Calculated properties

compound	space group	system	method	remark	result
bare ruthenium (0001) substrate	-	gain peak (mostly the C-H stretch of CH bonded to two C and Ru) in the infrared difference spectrum (after less before, reacting groups only, field normal to the surface, 20 cm-1 line width) of the step Cu(acac)2 → Cu(acac)* + acac*, 1.0 nm² per periodic cell	r²SCAN+rVV10	not checked against measurements; the product may have lower forms	IR band strength gained per cell, quoted for a single line with the same peak height 2.5 km/mol
thermal ALD of TiSi2 on Si/Ti-terminated C54-TiSi2(131) (axes a < b < c) from TiBr4, then SiH2I2	-	doses: 10 Pa for 2 s then 100 Pa for 10 s, with 5 s purges	a mean-field microkinetic model on rev-vdW-DF2 (worse than guessing on published processes)	this model missed its lab check; some by-products' volatility is assumed; rests on which adsorbates are assumed to crowd each other; by-products leave only because the model's crowding weakens their binding	T_min of the ALD window (scan range 50–400 °C) 400 °C; top of the ALD temperature window over a 50 to 400 °C sweep 400 °C
ordered Mg0.75Cd0.25Te	P-43m	N at an interstitial site, ordered alloy	r²SCAN+rVV10	-	shortest N–Te separation, defect charge 0 2.01 Å; shortest N–Mg separation, defect charge -1 2.02 Å; shortest N–Mg separation, defect charge -3 1.97 Å
hydrogen-terminated germanium (100) 2×1 surface with one hydrogen atom on every dimer atom	-	ordered monolayer of the alkene C13H27N (Ge-H* + R-CH=CH2 → Ge-CH2CH2R*, R = 11-aminoundecyl), 3.13 molecules/nm², 1 per cell	r²SCAN+rVV10 on rev-vdW-DF2 geometries	this kind of calculation missed its lab check; such changes were mostly too negative	work function shift relative to the uncoated surface, from the vacuum potential step in the absence of band bending -1.31 eV
Rh	Fm-3m	cleavage through a sheet of P on Rh sites in the (111) plane, 4.0 P per nm² or 1 per 4 primitive cells of the plane, neutral cell, cut between atomic planes 2.19 Å apart	r²SCAN	-	traction at a rigid opening displacement of 0.25 Å 25.5 GPa; traction at a rigid opening displacement of 0.45 Å 29.6 GPa; traction at a rigid opening displacement of 0.65 Å 27.6 GPa; traction at a rigid opening displacement of 0.9 Å 22.5 GPa; traction at a rigid opening displacement of 1.4 Å 12.7 GPa; traction at a rigid opening displacement of 2.2 Å 4.12 GPa
Ir substituting for one Al atom in the top layer of Al/Ru-terminated RuAl(110)	-	-	rev-vdW-DF2	this method missed its lab check on pure metals	Ir-for-Al substitution energy vs. solid iridium and aluminum 1.86 eV; segregation energy relative to the equivalent site 4.2 Å below the surface (negative if this site is favored) -0.20 eV
amorphous InGaZnO_x (In/Ga/Zn molar ratio 1/1/2)	-	Ga atom (with a share of the trapped electrons; neighbours O at 1.92, 1.94 and 1.95 Å; nearest metal Zn at 2.51 Å; 1.69 Å from the defect) at an O vacancy holding one H (charge -1; as H on metal; the missing O was bonded to 1 Ga and 2 Zn; nearest metals Zn at 1.6 Å, Ga at 1.7 Å, Zn at 2.1 Å, Zn at 3.2 Å and Ga at 3.3 Å)	HSE06 ΔSCF on r²SCAN geometries	not checked against measurements; a learned potential made the glass; it may ionize in a larger cell; metals trap two of the electrons, and in HSE06 such forms are almost never as stable as charge +1; without the cell's charged background, about 0.2 eV higher per unit of positive charge	ΔBE(Ga 2p) relative to the Ga mean in the defect-free film -0.93 eV
bare Ir(111)	-	band of the symmetric C-H stretch of CH3 bonded to C (one mode per cell) at the reacting site after the step Ru(EtCp)2 → C14H17Ru* + H* (Ru(EtCp)2 dissociates at a C-H bond of an ethyl's CH3), 1.0 nm² cell	GGA-PBEsol	not checked against measurements; the product may have lower forms	infrared band strength per cell for out-of-plane polarisation 2.8 km/mol
ordered Hf0.5Zr0.5O2	Pc	vacancy–Si complex (Vac_O–Si_Hf), polar orthorhombic phase, Hf and Zr in alternate (001) planes, charge -1, spin 1/2, on the O site with 2 Hf and 1 Zr at a mean 2.11 Å, about C1 symmetry, nucleus: O with 2 Zr at 2.07 to 2.12 Å and 1 Hf at 2.13 Å, 2.77 Å from the atom with the most spin	r²SCAN on HSE06 geometries	-	Voronoi spin population of the atom 0.031 electrons
theta-Al2O3	C2/m	Ga–F complex (Ga_Al–F_O), lowest-energy configuration for each charge state	HSE	not checked against measurements	minimum eigenvalue of the elastic dipole tensor P(q = -1), electron chemical potential at the VBM (positive for a defect that expands the host) 6.5 eV; intermediate principal value of the elastic dipole tensor (positive = expansive) for charge state -1, Fermi level at the VBM 9.2 eV; largest principal value of the elastic dipole tensor in charge state -1 with the Fermi level at the VBM (positive for lattice expansion) 12.5 eV
IrSi	Pnma	Ga-on-Ir substitution	PBEsol on r²SCAN geometries	not checked against measurements	solution energy of Ga relative to bulk Ga and bulk Ir 1.24 eV
bare molybdenum (110) substrate	-	band of the in-plane vibration of H bonded to three Mo (the lower in wavenumber of 2 such; one mode per cell) at the reacting site before the step OMe* + H* → MeOH (earlier: MeOH dissociates at a bond to H), 1.1 nm² per periodic cell	r²SCAN+rVV10	such values missed their lab check in r2SCAN+rVV10	harmonic frequency 802 1/cm; vibrational wavenumber in the harmonic approximation with hydrogen exchanged for deuterium 568 1/cm